First-principles data

Ga3NPAs (space group #8); r2SCAN+SOC (remark: doubtful: the gap is so narrow that the bands may be crossed or inverted); computed E_gap: 0.11 eV
Na2ThAs2 (space group #164), (11-20)-plane biaxial strain: -1.2%; LC-ωPBE; computed E_gap: 6.00 eV
Fe3Al2Si (space group #123); BEEF-vdW (remark: doubtful: it relaxed to a cell whose proportions differ from the given one's by over 8%); computed E_gap: 0.00 eV
Ce2Ru2Zn (space group #71); HSE06; computed E_gap: 0.00 eV
Y2ZrC2N (space group #12); HSE06; computed E_gap: 0.00 eV
Ga2Te3 (space group Cm); PBEsol (remark: doubtful: the gap is so narrow that the bands may be crossed or inverted); computed E_gap: 0.14 eV [experiment: Ga2Te3 (F-43m): band gap 1.1 eV (298 K)]
Li7O2Cl3 (space group #139); HSE06; computed E_gap: 6.58 eV
Pd4AuSn (space group #12); r²SCAN; computed E_gap: 0.00 eV
SrMg2H6 (space group #162), (11-20)-plane biaxial strain: -0.75%; HSE06; computed E_gap: 3.99 eV
MgHg3S2Te2 (space group R3m); HISS+SOC; computed E_gap: 0.00 eV
CaGa2Se2Te2 (space group #5); r2SCANh; computed E_gap: 2.76 eV
Cs2GaCl5 (space group I4mm); DD-r2SCANH; computed E_gap: 7.18 eV
ordered CdSe0.5Te0.5 (space group #122); HSE06; computed E_gap: 1.41 eV
ordered Sr0.75Ca0.25O (space group #221), uniaxial strain ∥ [001]: +1%; r²SCAN; computed E_gap: 3.76 eV
ordered Mg0.75Zn0.25O (space group #25), under 16 GPa; HSE06; computed E_gap: 3.88 eV
SnB2O3H2 (space group #157); r2SCAN+rVV10; computed E_gap: 2.96 eV
Rb2AuCl (space group R3m); sX-LDA; computed E_gap: 2.28 eV
In4AlP2N3 (space group #44); r²SCAN; computed E_gap: 0.00 eV
Ti2MoAlN2 (space group #44), under 8 GPa; HSE06; computed E_gap: 0.00 eV
HfNb2C2N (space group #156); HSE06; computed E_gap: 0.00 eV
Ti2ZnGe3 (space group Amm2), -1% biaxial strain in the (100) plane; HSE06; computed E_gap: 0.00 eV
NiInSn (space group #139); WC; computed E_gap: 0.00 eV
CsLiMgTe2 (space group #119); rSCAN; computed E_gap: 2.90 eV
MgLaRu2Ge2 (space group #99); PBEsol; computed E_gap: 0.00 eV